With PBEsol, we obtain for Pt3Rh (Pm-3m) a lowest optical-branch frequency at the BZ center (negative for an imaginary mode) of 132.8 1/cm.
Calculations on GeSi3 (P-6m2, No. 187) with PET-MAD-S 1.6 (machine-learned potential) yield a lowest optical-branch frequency at the BZ center (negative for an imaginary mode) of 73.26 1/cm.
Calculations on Au5W (Cmmm, No. 65) (lattice fixed to that of WIr5) with HSE06 yield a lowest optical-branch frequency at the BZ center (negative for an imaginary mode) of 116.0 1/cm.
With r2SCAN, we obtain for chalcopyrite copper aluminum diselenide (+0.75% uniaxial deformation along [110]) a lowest optical-branch frequency at the BZ center (negative for an imaginary mode) of 64.20 1/cm.
Calculations on HfPdCu4 (F-43m) with MACE-MPA-0 (machine-learned potential) yield a lowest optical-branch frequency at the BZ center (negative for an imaginary mode) of 86.68 1/cm.
Calculations on GeP2 (Pa-3) (at 16 GPa) with PBEsol yield a lowest optical-branch frequency at the BZ center (negative for an imaginary mode) of 85.04 1/cm.
Calculations on LaRhSi (P4/nmm, No. 129) (lattice fixed to that of CaRhSi) with r2SCAN yield a lowest optical-branch frequency at the BZ center (negative for an imaginary mode) of 94.09 1/cm.
Calculations on GaIn2N6Sc3 (Amm2, No. 38) with SevenNet-l3i5 (machine-learned potential) yield a lowest optical-branch frequency at the BZ center (negative for an imaginary mode) of -74.12 1/cm.
With PET-OMat-S (machine-learned potential), we obtain for BaSn16Sr7 (Pm, No. 6) a lowest optical-branch frequency at the BZ center (negative for an imaginary mode) of 19.29 1/cm.
Calculations on AlCaMgZn (F-43m, No. 216) (under 1.5 GPa) with PBEsol yield a lowest optical-branch frequency at the BZ center (negative for an imaginary mode) of 123.5 1/cm.
With PBEsol, we obtain for PdPt2Sc2Zr (C2/c, No. 15) ((001) in-plane biaxial strain of +2%, no out-of-plane cell relaxation) a lowest optical-branch frequency at the BZ center (negative for an imaginary mode) of -53.77 1/cm.
With HSE06, we obtain for O2SbY2 (I4/mmm, No. 139) (lattice fixed to that of Y2BiO2) a lowest optical-branch frequency at the BZ center (negative for an imaginary mode) of 57.95 1/cm.